DFT results

According to r2SCAN, AgVAsO₆ (space group C2/c, no. 15) has a mean Bader charge (Ag) of 1.17 e, a mean Bader charge (V) of 2.36 e, a mean Bader charge (As) of 2.89 e and a mean Bader charge (O) of -1.07 e.
At the r2SCAN level, La12AlGe5 (space group Immm) shows a nearest neighbours (Ge–Ge) of 2.49 Å, a nearest neighbours (La–Ge) of 3.08 Å and a nearest neighbours (La–Al) of 3.37 Å.
At the r2SCAN level, RhSi₄ (space group P3₁21, no. 152) shows a states at the Fermi level of 0.30 per eV per atom.
At the r2SCAN shifted to the HSE06 gap + spin-orbit coupling level, K₅NpO₆ (space group C2/m, no. 12) shows a refractive index at 589 nm (at 12° from a) of 1.82, a refractive index at 589 nm (along b) of 1.83 and a refractive index at 589 nm (at 33° from c) of 1.84.
According to r2SCAN, La₂ScRhO₆ (space group P2₁/c, no. 14) has a field gradient Vzz (La) of -11.5 ×10²¹ V/m², a field gradient's asymmetry (La) of 0.31, a quadrupole coupling size (La) of 57.5 MHz, a highest NQR line (La) of 12.2 MHz, a field gradient Vzz (Sc) of -0.32 ×10²¹ V/m² and a field gradient's asymmetry (Sc) of 0.63.
According to r2SCAN, In7IrVO8 (space group F-43m) has a mean electron mass of 0.30 electron masses.
At the r2SCAN level, double perovskite NaLa₂OsO₆ shows a shear modulus of 54.6 GPa, a Young's modulus of 142 GPa, a Poisson ratio of 0.30, a density of 7.24 g/cm³, a hydrostatic bulk modulus of 116 GPa and a universal anisotropy index of 0.30.
At the r2SCAN level, MgNi₅Ga₂ (space group I4/mmm, no. 139) shows a colour CIELAB (L*) of 79, a colour CIELAB (a*) of 0.00, a colour CIELAB (b*) of 7 and a colour CIELAB (C*) of 7.
At the r2SCAN level, Ag2InBSe4 (space group I-4) shows a r2SCAN gap without the coupling of 0.94 eV.
According to r2SCAN, BaAu₄Ge₃ (space group P4/mmm, no. 123) has an electrons per atom (filled shells, Ge 4p) of 3.1 and a band centre from the Fermi level (filled shells, Ge 4p) of -3.41 eV.
According to r2SCAN+rVV10, BaSr₂ThSe₇ (space group Imm2, no. 44) has a band centre from the valence band top (filled shells, Se 4p) of -1.85 eV.
At the r2SCAN+rVV10 level, NaCaB₅O₆(OH)₆·5H₂O (space group P1̄, no. 2) shows an electron mass within layers of 0.61 m_e, an electron density of states mass of 0.61 m_e, an effective density of conduction states at 300 K of 1.2e+19 per cm³, a distance to the next conduction band of 1.06 eV, a hole mass of 28 m_e and a hole density of states mass of 13 m_e.
At the r2SCAN level, CaLaAgS₃ (space group Cmcm, no. 63) shows a mean Bader charge (Ag) of 0.20 e, a mean Bader charge (Ca) of 1.57 e, a mean Bader charge (La) of 1.88 e and a mean Bader charge (S) of -1.22 e.
According to r2SCAN+U, NiWO4 (space group P2/c) has an elastic constant (C44) of 87.4 GPa, an elastic constant (C55) of 96.3 GPa, an elastic constant (C66) of 55.9 GPa, an elastic constant (C15) of 12.1 GPa, an elastic constant (C25) of -3.3 GPa and an elastic constant (C35) of 34.6 GPa.
According to r2SCAN, GdYO₂(OH)₂ (space group Pm, no. 6) has a net moment of 0.00 μB per atom.
At the r2SCAN level, Sr₄Co₃C₅ (space group P1̄, no. 2) shows an elastic constant (C44) of 62.1 GPa, an elastic constant (C55) of 34.7 GPa, an elastic constant (C66) of 16.4 GPa, an elastic constant (C14) of -0.9 GPa, an elastic constant (C15) of -1.3 GPa and an elastic constant (C16) of 0.1 GPa.